DFT results

compound; space group; method; result
orthorhombic NiPtSi2; #26; GGA-PBEsol; "a 3.451 Å; length of lattice vector b 5.777 Å; lattice parameter c 5.348 Å; crystallographic density D_x 9.655 g/cm^3; avg. NN distance r_NN 2.318 Å; shortest bond length from Ni to its first coordination sphere 2.295 Å"
BiPd; Cmc21; GGA-PBE; N(E) within ~0.4 eV of E_F 0.469 states/eV per atom